orthorhombic BaIrP(001) surface in No. 64, 3.8 Å thin film by PET-MAD-S 1.6 (machine-learned potential) => surface energy 1.4 J/m²
BaPbHgO2Br2 in Cm, (010) surface, 10.3 Å film by HSE06 => surface energy 0.3 J/m²
hexagonal Sr₃IrN₃(0001) surface in No. 176, 10.5 Å thin film by SG4 (remark: doubtful: it includes the strain energy of another functional's geometry) => surface energy 0.7 J/m²
rhombohedral Mg₂InN(112̄0) surface in No. 166, 8.0 Å thin film by PET-OMat-S (machine-learned potential) => surface energy 1.1 J/m²
orthorhombic RhCu₅(100) surface in No. 65, 7.3 Å thin film by vdW-DF-C09 (remark: doubtful: it includes the strain energy of another functional's geometry) => surface energy 2.4 J/m²
Cr2Mn in P-3m1, (11-20) surface, 9.8 Å film by MEAM (force field) => surface energy 2.1 J/m²
Au2Ag7Ga2 in C2/m, (010) surface, 8.0 Å film by vdW-DF-C09 (remark: doubtful: it includes the strain energy of another functional's geometry) => surface energy 1.6 J/m²
Ca2NiCuSn4 in Amm2, (010) surface, 4.4 Å film by r2SCAN => surface energy 0.7 J/m²
Sr2TiPtO6 in I4/m, (100) surface, 5.5 Å film by SevenNet-0+D3(BJ) (machine-learned potential) => surface energy 1.2 J/m²
TaNiGa in P-6m2, (11-20) surface, 10.3 Å film by r2SCAN => surface energy 2.3 J/m²
tetragonal NaPoSe₂(110) surface in No. 141, 8.4 Å thin film by HSE06 (remark: doubtful: it includes the strain energy of another functional's geometry) => surface energy 0.3 J/m²
zinc telluride(110) surface, 17.1 Å thin film by optB86b-vdW (remark: doubtful: it includes the strain energy of another functional's geometry) => surface energy 0.4 J/m²; vs measured: surface energy 0.56 J/m² ((110) face, fracture energy, fracture experiments)
monoclinic HfSnSe₂Te₂(100) surface in No. 12, 6.2 Å thin film by r2SCAN (remark: doubtful: it includes the strain energy of another functional's geometry) => surface energy 0.0 J/m²
tetragonal RbK₂OsO₄(100) surface in No. 119, 6.3 Å thin film by r2SCAN (remark: doubtful: the reference from which the result counts may be unsound) => surface energy 0.5 J/m²
tetragonal Ti₂IrGe₂(100) surface in No. 128, 6.4 Å thin film by r2SCAN+SOC (remark: doubtful: it includes the strain energy of another functional's geometry) => surface energy 1.5 J/m²
tetragonal Ta₂W₃(001) surface in No. 123, 8.0 Å thin film by PBEsol => surface energy 4.5 J/m²
tetragonal SrAgTeF(100) surface in No. 129, 8.6 Å thin film by HSE06 => surface energy 0.5 J/m²
NaCrSe2 in R3m, (11-20) surface, 5.6 Å film by LDA (remark: doubtful: it includes the strain energy of another functional's geometry) => surface energy 0.8 J/m²
tetragonal AgCu₃(110) surface in No. 123, 5.7 Å thin film by EAM (force field) => surface energy 1.2 J/m²
rhombohedral Ru₂CoNi(112̄0) surface in No. 166, 3.9 Å thin film by r2SCAN (remark: doubtful) => surface energy 2.6 J/m²
tetragonal In₄GaAs₂Sb₃(100) surface in No. 119, 6.7 Å thin film by PET-MAD-S 1.6 (machine-learned potential) => surface energy 0.5 J/m²
TlHClBr in Cm, (010) surface, 12.5 Å film by optB88-vdW (remark: doubtful: it includes the strain energy of another functional's geometry) => surface energy 0.2 J/m²
orthorhombic Ba₃Au₄(100) surface in No. 71, 10.9 Å thin film by LDA (remark: doubtful: it includes the strain energy of another functional's geometry) => surface energy 1.0 J/m²
tetragonal Ti₅RhSb₂(101) surface in No. 140, 11.5 Å thin film by HSE06 (remark: doubtful: it includes the strain energy of another functional's geometry) => surface energy 1.6 J/m²
Nb2Ru in I4/mmm, (001) surface, 19.1 Å film by PBEsol => surface energy 3.3 J/m²
CsBr3 in Pnma, (001) surface, 14.3 Å film by HSE06 => surface energy 0.1 J/m²
trigonal HgZn₃STe₃(112̄0) surface in No. 156, 10.6 Å thin film by HSE12s (remark: doubtful: it includes the strain energy of another functional's geometry) => surface energy 0.1 J/m²
tetragonal RuRh₃(100) surface in No. 139, 5.7 Å thin film by PET-OMAD-S (machine-learned potential) => surface energy 2.8 J/m²
hexagonal Sc₃Pt₂Ga₃(101̄0) surface in No. 189, 18.3 Å thin film by HSE06 (remark: doubtful: it includes the strain energy of another functional's geometry) => surface energy 1.7 J/m²
tetragonal Cs₂MoOBr₅(100) surface in No. 107, 15.0 Å thin film by HSE06 => surface energy 0.1 J/m²
PdCu in R-3m, (10-10) surface, 9.3 Å film by PBEsol => surface energy 1.9 J/m²
trigonal lithium hexafluorozirconate(112̄0) surface in No. 162, 7.5 Å thin film by PBEsol => surface energy 0.9 J/m²